ordered Hf0.5Zr0.5O2 (space group Pc, monoclinic), Al_Hf-Sc_Hf, polar orthorhombic phase, Hf and Zr in alternate (001) planes, charge -1, spin 1/2, about C1 symmetry, nucleus: Hf with 7 O at 2.05 to 2.25 Å, 3.65 Å from the atom with the most spin / HSE06 hybrid DFT (remark: this charge is never the stable one; the isotropic part lacks core polarization) / A_iso(¹⁷⁷Hf) -6.31 MHz / ¹⁷⁷Hf dipolar HFC A_dip (A∥ = A_iso + 2A_dip) 0.25 MHz
HfO2 (space group Pca21), Al on Hf's site next to Ta on Hf's site, charge +1, spin 1/2, about C1 symmetry, nucleus: Hf with 7 O at 2.04 to 2.26 Å, 3.68 Å from the atom with the most spin / PBEsol on HSE06 geometries (remark: the electron may be partly the host's own; the isotropic part lacks core polarization) / A_iso(¹⁷⁷Hf) -7.65 MHz / ¹⁷⁷Hf dipolar HFC A_dip (A∥ = A_iso + 2A_dip) 0.16 MHz